Crystal; Case; Theory; Remark; Formation energy (against CH4(g), SiH4(g) and H2(g)) [eV]
SiH2CH3 adsorbed on Co/Si-terminated CoSi(100) precovered with 1.9 (EtCp) per nm²; 1.56 nm² cell; RPBE//rev-vdW-DF2; the same calculation in rev-vdW-DF2 missed its lab check on clean surfaces; -0.27